Computed values

According to PBEsol on HSE06 geometries, Sn on Si's site next to interstitial Fe in diamond cubic Si (Fd-3m) (charge +1, spin 3/2, about C2v symmetry, nucleus: Si with 4 Si at 2.34 to 2.41 Å and 1 Fe at 2.77 Å, 2.77 Å from the atom with the most spin, mean of 4 alike) has an integrated spin magnetization in the atom's Voronoi volume of 0.003 electrons.
According to RPBE ΔSCF on r²SCAN+rVV10 geometries, a surface Mo atom (bonded to 10 Mo, and to Ti of the adsorbate; level with the adsorbate-free surface's top heavy atom; one of 2 alike) beside the adsorbed product of the step Ti(NMe2)4 → Ti(NMe2)3* + NMe2* on bare Mo(110) (coverage 0.89 per nm²) (remark: its lab check passed, but had no case like this; the product may have lower forms) has a Mo 3d5/2 binding energy (referenced to the Fermi level, calibrated to one measured line) of 227.57 eV and a Mo 3d5/2 core-level shift with respect to the substrate line of -0.33 eV.